Calculated properties

Calculations on the initial uptake of dicarbonyl(cyclopentadienyl)cobalt with no inhibitor on OH-terminated Cu2O(100) (5.6 bridging groups per nm², a model for native Cu oxide) relative to OH-terminated amorphous SiO2 (4.1 groups per nm²) (gas-phase precursor at a pressure of 10 Pa) with transition-state theory on HSE06-D3(BJ)//r2SCAN+rVV10 (no better than guessing on published processes) (remark: r2SCAN+rVV10 missed its lab check on sticking probabilities; first steps on ideal surfaces, not a film's selectivity; one patch of a glass that a learned potential made; the limits are for a further step that takes 1 s or no time; the slab has a lower form; this approach missed its lab check on selectivity; uptake on SiO2 may be too low; uptake on oxidised Cu may be too low) yield a lower-bound estimate of the decadic logarithm of the uptake-rate ratio of oxidised Cu to SiO2 at 350 °C of 3.0 and an upper end of the estimated range of log10 of the oxidized Cu to SiO2 uptake rate ratio at 350 °C of 4.2.